Co3B7O13I (R3c) by r2SCAN+U -> energy of formation -2.28 eV per atom
CdZn3As2I2 (C2) by HSE06 -> energy of formation -0.42 eV per atom
NaCo9Si4 (I4/mcm) by r2SCAN -> shear modulus 54 GPa, Young's modulus 147 GPa
barium tetrafluoroborate (Ba(BF4)2) (Fddd) by r2SCAN -> calculated band gap 8.87 eV
W3Ni3SiP2 (P-62m) by r2SCAN -> bulk modulus 272 GPa
RhZn (Pm-3m) by r2SCAN -> energy to give off solid Zn 0.87 eV per Zn atom, mass that the first step gives off as Zn 38.9 %
Cu5V2O9 (P-6m2) by r2SCAN+U -> volume 18.2 Å³ per atom
Fe3ScRh2O9 (P63/mcm) by r2SCAN+U (remark: the magnetic order is undecided) -> largest atomic moment 3.78 μB, magnetisation 0.35 T, lead of parallel spins over the best other order -253 meV per magnetic atom